r2SCAN+rVV10 run on amorphous InGaZnO4, reaction In-O + H2S → In-SH + H-O of one molecule with one In-O bond, at one 2.19 Å bond picked as typical, with the attacked In bonded to 6 O, and the leaving O to 4 In at angles of 108°, 112° and 139° to the bond, before the molecule comes (remark: a learned potential made the glass) finished: Bader charge on In at the site of attack = 1.96 e, leaving O Bader charge = -1.28 e